Ca5Al2Sn5 [C2/m] was studied in r2SCAN, where its Fermi-level density of states equals 0.18 per eV per atom.
InCr4S8 [F-43m] was studied in r2SCAN, where its Fermi-level density of states equals 0.76 per eV per atom.
Within r2SCAN, In5Sn [R32] is found to have a Fermi-level density of states of 0.47 per eV per atom.
Within r2SCAN+rVV10, Rb4CrNp3S8 [R-3m] is found to have a Fermi-level density of states of 0.16 per eV per atom.